Calculated properties

We ran SOGGA11 on orthorhombic C4 Hf1 Nb1 Ti2 in Pmm2, No. 25 and found that its DOS near EF (about ±0.2 eV) is 0.243 states/eV per atom. We ran DFT-PBEsol on orthorhombic Ca2 Mg1 Pd2 in Immm, No. 71 and found that its lowest optical-branch frequency at the BZ center (negative for an imaginary mode) is 95.52 cm^-1. When orthorhombic F4 Li1 Rh1 in Cmmm, No. 65 (+1.2% strain applied along the [010] axis) is calculated with Hartree-Fock+SOC, the energy relative to the unstrained structure is 0.150 meV per atom and the uniaxial stress σ (positive in tension) is 0.338 GPa. When TlTeS in P1 (+1.5% biaxial strain in the (001) plane) is calculated with MACE-MPA-0 (machine-learned potential), the atomic volume is 33.7 Å3/atom. When cubic Cd1 Cu4 Sc1 in F-43m, No. 216 ((110) biaxial strain, ε∥ = +2.4%, ε⊥ = 0) is calculated with optPBE-vdW, the DOS near EF (about ±0.2 eV) is 0.495 states/eV per atom, the energy relative to the unstrained structure is 11.67 meV per atom and the average in-plane stress (σxx + σyy)/2 (tensile > 0) is 5.122 GPa. We ran rVV10 on MoTiSe4 in P-6m2 and found that its atomic volume is 22.0 Å3/atom. When LuScZnIn in I4/mmm (+1.5% biaxial strain in the (110) plane) is calculated with r2SCAN+SOC, the DOS near EF (about ±0.2 eV) is 0.641 states/eV per atom, the energy relative to the unstrained structure is 2.631 meV per atom and the average in-plane stress (σxx + σyy)/2 (tensile > 0) is 1.316 GPa. When orthorhombic C5 Hf2 Si3 in Imm2, No. 44 is calculated with PET-OMat-S (machine-learned potential), the E_f is -0.15 eV atom⁻¹.